We ran PBEsol on rescaled r²SCAN geometries on one S atom captured by the Ru monovacancy in RuAl [Pm-3m] (S coordination: 7 Ru + 4 Al, one Al atom shifted from Al site to Ru site) (remark: not checked against measurements) and found that its binding energy of interstitial sulfur to the vacancy excluding ZPE (positive for attraction) is 3.40 eV and its energy released when the vacancy captures an interstitial S atom (positive if exothermic, with r²SCAN zero-point correction) is 3.44 eV.
We ran r²SCAN+rVV10 on the reaction Ta(NMe2)5 → C10H29N5Ta* + H* (by C-H scission; Ta(NMe2)5 = pentakis(dimethylamido)tantalum) at a full inhibitor layer of bis(dimethylamino)dimethylsilane (bound by SiMe2(NMe2)2 → SiC6H17N2* + ½ H2; 1.9 per nm²) on clean Ru(0001) surface (1.57 nm² supercell) (remark: not checked against measurements; a product has no bond to the surface, and might desorb; the inhibitors move aside, over an unknown barrier) and found that its ΔE, separated reactants → adsorbed products is 0.33 eV.